DFT results

| Compound | Case | Theory | Remark | Result |
|---|---|---|---|---|
| a-InGaZnO$_4$ model prepared by cooling at 3 K/ps | O atom (bonded to 2 In and 2 Zn; 2.75 Å from the defect) at an O vacancy holding one H (charge +1; as H on metal; the missing O was bonded to 3 In; nearest metals In at 1.9 Å, In at 2.2 Å, In at 2.3 Å, Ga at 2.9 Å and Ga at 3.5 Å) | r2SCAN | such values missed their lab check; a learned potential made the glass | ¹⁷O C_Q 3.84 MHz; EFG asymmetry parameter η 0.31 |
| a-InGaZnO (In:Ga:Zn = 1:1:2) | O atom (bonded to 2 In and 2 Zn; 3.18 Å from the defect) at interstitial H (charge -1; as a hydroxyl; nearest metals Zn at 2.4 Å, Ga at 2.6 Å, Ga at 2.7 Å, Zn at 3.0 Å and Ga at 3.0 Å) | LAK on r2SCAN geometries | such values missed their lab check; a learned potential made the glass; metals trap two of the electrons, and in HSE06 such forms are almost never as stable as charge +1; the sign means little, as η is near 1 | ¹⁷O C_Q -2.09 MHz |
| a-InGaZnO (In:Ga:Zn = 2:1:1) | O atom (bonded to 1 In, 1 Ga and 1 Zn at 1.92 to 2.08 Å), non-defective cell, melt-quench realization 3 | HSE06 on r2SCAN geometries | such values missed their lab check; a learned potential made the glass | ¹⁷O C_Q 4.64 MHz |
| amorphous In-Ga-Zn oxide (In:Ga:Zn = 4:2:3) | O atom (bonded to 2 In and 2 Zn; 3.64 Å from the defect) at interstitial H (charge -1; as a hydroxyl; nearest metals In at 2.6 Å, In at 2.7 Å, In at 3.0 Å, Zn at 3.0 Å and In at 3.2 Å) | r2SCAN | such values missed their lab check; a learned potential made the glass; metals trap two of the electrons, and in HSE06 such forms are almost never as stable as charge +1 | ¹⁷O C_Q 1.64 MHz; EFG asymmetry parameter η 0.19 |
| amorphous indium zinc oxide with an atomic In:Zn ratio of 1:1 | O atom (bonded to 4 Zn; 3.99 Å from the defect) at interstitial H (charge -1; as a hydroxyl; nearest metals Zn at 2.4 Å, Zn at 2.6 Å, Zn at 2.7 Å, Zn at 2.7 Å and Zn at 2.9 Å) | LAK on r2SCAN geometries | such values missed their lab check; a learned potential made the glass; it may ionize in a larger cell; metals trap two of the electrons, and in HSE06 such forms are almost never as stable as charge +1; includes a lasting rearrangement of the glass | ¹⁷O C_Q 1.06 MHz |
| a-InGaZnO (In:Ga:Zn = 10:1:1) | O atom (bonded to 3 In and 1 Ga; 3.17 Å from the defect) at an O vacancy (charge 0; the missing O was bonded to 4 In; nearest metals In at 1.7 Å, In at 2.3 Å, In at 2.6 Å, In at 2.7 Å and Ga at 3.4 Å) | r2SCAN | such values missed their lab check; a learned potential made the glass; it may ionize in a larger cell | ¹⁷O C_Q 2.29 MHz; EFG asymmetry parameter η 0.63 |
| amorphous In$_2$O$_3$ | O atom (bonded to 3 In; to 4 In without the defect; 3.55 Å from the defect) at interstitial H (charge -1; as H on metal; nearest metals In at 1.8 Å, In at 2.2 Å, In at 2.8 Å, In at 3.4 Å and In at 3.5 Å) | r2SCAN | such values missed their lab check; a learned potential made the glass; usually not the lowest form at this charge | ¹⁷O C_Q 3.26 MHz; EFG asymmetry parameter η 0.21 |
| amorphous In-Ga-Zn oxide (In:Ga:Zn = 1:3:2) | O atom (bonded to 2 Ga and 1 Zn; 2.90 Å from the defect) at interstitial H (charge -1; as a hydroxyl; nearest metals Ga at 2.4 Å, Zn at 2.6 Å, In at 3.0 Å, Ga at 3.1 Å and Zn at 3.3 Å) | HSE06 on r2SCAN geometries | such values missed their lab check; a learned potential made the glass; metals trap two of the electrons, and in HSE06 such forms are almost never as stable as charge +1; includes a lasting rearrangement of the glass | ¹⁷O C_Q 5.29 MHz |
| amorphous indium gallium oxide with an atomic In:Ga ratio of 1:1 | O atom (bonded to 2 In and 2 Ga; to 2 In and 1 Ga without the defect; 3.41 Å from the defect) at interstitial H (charge -1; as a hydroxyl; nearest metals In at 2.4 Å, In at 2.5 Å, Ga at 2.8 Å, In at 2.9 Å and In at 3.0 Å) | LAK on r2SCAN geometries | such values missed their lab check; a learned potential made the glass; it may ionize in a larger cell; metals trap two of the electrons, and in HSE06 such forms are almost never as stable as charge +1; includes a lasting rearrangement of the glass | ¹⁷O C_Q 1.54 MHz |
| amorphous In-Ga-Zn oxide (In:Ga:Zn = 2:3:1) | O atom (bonded to 1 In and 2 Ga at 1.83 to 2.24 Å), defect-free, quenched sample 2 | r2SCAN with semicore states | such values missed their lab check; a learned potential made the glass | ¹⁷O C_Q 5.78 MHz |
| a-InGaZnO (In:Ga:Zn = 1:3:6) | O atom (bonded to 1 Ga and 3 Zn; 3.73 Å from the defect) at an O vacancy (charge +2; the missing O was bonded to 1 Ga and 3 Zn; nearest metals Zn at 2.1 Å, Ga at 2.3 Å, Zn at 2.5 Å, Zn at 2.6 Å and Zn at 3.1 Å) | HSE06 on r2SCAN geometries | such values missed their lab check; a learned potential made the glass; includes a lasting rearrangement of the glass | ¹⁷O C_Q 5.02 MHz |
| amorphous In-Ga-Zn oxide (In:Ga:Zn = 3:1:1) | O atom (bonded to 2 In and 1 Zn; 2.84 Å from the defect) at interstitial H (charge +1; as a hydroxyl; nearest metals Ga at 2.4 Å, Zn at 2.7 Å, Zn at 2.8 Å, Zn at 2.9 Å and Ga at 3.0 Å) | LAK on r2SCAN geometries | such values missed their lab check; a learned potential made the glass | ¹⁷O C_Q 5.09 MHz |
| a-InGaZnO (In:Ga:Zn = 1:2:1) | O atom (bonded to 2 Ga and 1 Zn; 3.00 Å from the defect) at an O vacancy (charge +2; the missing O was bonded to 1 In, 1 Ga and 1 Zn; nearest metals Zn at 2.1 Å, Ga at 2.7 Å, In at 2.9 Å, Zn at 3.4 Å and Ga at 3.5 Å) | HSE06 on r2SCAN geometries | such values missed their lab check; a learned potential made the glass; includes a lasting rearrangement of the glass | ¹⁷O C_Q -3.97 MHz |
| amorphous In-Ga-Zn oxide (In:Ga:Zn = 4:1:1) | O atom (bonded to 1 In, 1 Ga and 2 Zn at 1.81 to 2.17 Å), defect-free, quenched sample 2 | LAK on r2SCAN geometries | such values missed their lab check; a learned potential made the glass | ¹⁷O C_Q 2.95 MHz |
| amorphous indium zinc oxide with an atomic In:Zn ratio of 1:5 | O atom (bonded to 2 In and 2 Zn; 3.03 Å from the defect) at an O vacancy holding one H (charge +1; as H on metal; the missing O was bonded to 3 In; nearest metals In at 2.1 Å, In at 2.2 Å, In at 2.9 Å, In at 3.5 Å and Zn at 3.6 Å) | LAK on r2SCAN geometries | such values missed their lab check; a learned potential made the glass | ¹⁷O C_Q 0.70 MHz |
| amorphous In-Ga-Zn oxide (In:Ga:Zn = 5:1:3) | O atom (bonded to 1 In, 1 Ga and 1 Zn; 3.23 Å from the defect) at interstitial H (charge -1; as H on metal; nearest metals In at 1.8 Å, In at 2.3 Å, In at 2.4 Å, Zn at 2.7 Å and In at 3.4 Å) | r2SCAN | such values missed their lab check; a learned potential made the glass; usually not the lowest form at this charge; includes a lasting rearrangement of the glass | ¹⁷O C_Q 4.45 MHz; EFG asymmetry parameter η 0.56 |
| amorphous Ga$_2$O$_3$ | O atom (bonded to 3 Ga; 3.27 Å from the defect) (the lower in coupling of 2 such) at interstitial H (charge +1; as a hydroxyl; nearest metals Ga at 2.4 Å, Ga at 2.5 Å, Ga at 2.6 Å, Ga at 2.7 Å and Ga at 3.2 Å) | HSE06 on r2SCAN geometries | such values missed their lab check; a learned potential made the glass | ¹⁷O C_Q -2.74 MHz |
| amorphous In-Ga-Zn oxide (In:Ga:Zn = 5:1:6) | O atom (bonded to 2 In, 1 Ga and 1 Zn; 2.88 Å from the defect) at an O vacancy holding one H (charge +1; as H on metal; the missing O was bonded to 3 In; nearest metals In at 2.1 Å, In at 2.3 Å, In at 2.6 Å, In at 2.9 Å and In at 3.3 Å) | LAK on r2SCAN geometries | such values missed their lab check; a learned potential made the glass | ¹⁷O C_Q -2.72 MHz |
| amorphous In-Ga-Zn oxide (In:Ga:Zn = 3:1:2) | O atom (bonded to 2 In and 2 Zn; 3.77 Å from the defect) at interstitial H (charge +1; as a hydroxyl; nearest metals In at 2.6 Å, In at 2.6 Å, In at 2.7 Å, Ga at 2.8 Å and Ga at 2.9 Å) | r2SCAN | such values missed their lab check; a learned potential made the glass | ¹⁷O C_Q -2.39 MHz; EFG asymmetry parameter η 0.41 |
| a-InGaZnO (In:Ga:Zn = 2:2:1) | O atom (bonded to 2 In and 1 Zn; 1.74 Å from the defect) at interstitial H (charge +1; as a hydroxyl; nearest metals Ga at 2.3 Å, Zn at 2.5 Å, Zn at 2.9 Å, In at 3.0 Å and In at 3.1 Å) | LAK on r2SCAN geometries | such values missed their lab check; a learned potential made the glass | ¹⁷O C_Q 2.69 MHz |
| amorphous In-Ga-Zn oxide (In:Ga:Zn = 1:1:4) | O atom (bonded to 2 Ga and 1 Zn; 3.25 Å from the defect) at an O vacancy (charge +2; the missing O was bonded to 1 In, 1 Ga and 2 Zn; nearest metals Zn at 1.7 Å, Zn at 2.1 Å, Ga at 2.3 Å, In at 2.7 Å and Zn at 3.1 Å) | LAK on r2SCAN geometries | such values missed their lab check; a learned potential made the glass | ¹⁷O C_Q 5.02 MHz |